Simulation summary

Compound & Symmetry & Functional & Result \\
\hline
KLi₂MnF₆ & R3̄, #148 & r2SCAN+U & computed least direct gap 0.83 eV \\
Ag₅Mg₂F₇ & Cmmm, #65 & DFT-r2SCAN & density 6.06 g/cm³; energy above competing phases 106 meV/atom; cohesive energy 3.78 eV/atom; states at Fermi level 0.05 per eV per atom \\
Ba₂OTe & P4/nmm, #129 & r2SCAN+rVV10 & density 5.48 g/cm³; energy above competing phases -47 meV/atom; cohesive energy 4.97 eV/atom \\
Lu₃AuAl₅ & P6̄2m, #189 & DFT-r2SCAN & density 8.04 g/cm³; cohesive energy 4.44 eV/atom; states at Fermi level 0.33 per eV per atom \\